Simulation summary

| crystal | symmetry | method | theoretical E_gap [eV] |
|---|---|---|---|
| V₂MoO₈ (vanadium molybdenum oxide) | Cmm2 | GW (G₀W₀@HSE06) | 2.6 |